Calculated properties

- Li2Sr2AsP in No. 187: DFT (r2SCAN) average Bader volume of Li 3.9 Å³, average Bader volume of Sr 20.3 Å³, average Bader volume of As 45.8 Å³, average Bader volume of P 43.9 Å³
- Sc10Sb3Te3 in No. 189, 121Sb Mössbauer spectrum: DFT (r2SCAN) isomeric shift of Sb referred to InSb 1.83 mm/s, antimony nuclear quadrupole coupling e²Qq -1.99 mm/s, principal EFG component Vzz at the Sb site 4.54 ×10²¹ V/m², asymmetry parameter η of the Sb EFG tensor 0.22
- Mg6NiSn in P42cm: DFT (r2SCAN) 3d-projected electron count per Ni site in the occupied bands 9.2, normalized first moment of the occupied Ni 3d projected density of states about EF -1.86 eV, 5s-projected electron count per Sn site in the occupied bands 1.7, normalized first moment of the occupied Sn 5s projected density of states about EF -8.05 eV, 5p-projected electron count per Sn site in the occupied bands 4.3, normalized first moment of the occupied Sn 5p projected density of states about EF -3.09 eV
- Zr-Mn-Rh compound Zr3Mn2Rh in No. 123: DFT (r2SCAN) 4d-projected electron count per Zr site in the occupied bands 3.1, normalized first moment of the occupied Zr 4d projected density of states about EF -2.16 eV, 3d-projected electron count per Mn site in the occupied bands 5.6, normalized first moment of the occupied Mn 3d projected density of states about EF -2.62 eV, 4d-projected electron count per Rh site in the occupied bands 8.3, normalized first moment of the occupied Rh 4d projected density of states about EF -3.15 eV
- CuGaTe2 (copper gallium telluride) in No. 156: r²SCAN+rVV10 shear modulus of elasticity 20.9 GPa, elastic modulus 55.6 GPa, transverse contraction ratio 0.33, density 5.95 g/cm3, K 54.3 GPa, universal anisotropy index A^U 0.71 [experiment: CuGaTe2 (chalcopyrite, I-42d): Young's modulus 60.4 GPa (ultrasound), density 5.99 g/cm³, bulk modulus 44 GPa]
- Hf-Ag-In compound HfAgIn in No. 63: DFT (r2SCAN) CIE 1976 lightness 79, CIELAB red-green coordinate a* 0.00, CIELAB yellow-blue coordinate b* -1, CIE 1976 a,b chroma 1
- Bi11O16(PO4) in No. 1: DFT (r2SCAN) me* 6.10 m₀
- Sr4CaB3N6 in Im-3m: DFT (r2SCAN) (remark: metallic, and in good metals electrons carry most of the heat) ratio of bulk to shear moduli (K/G) 2.11, longitudinal wave speed cL 6.01 km s⁻¹, transverse speed of sound 3.23 km s⁻¹, mean sound velocity vm 3.61 km s⁻¹, θD 430 K, minimum phonon thermal conductivity 1.1 W/mK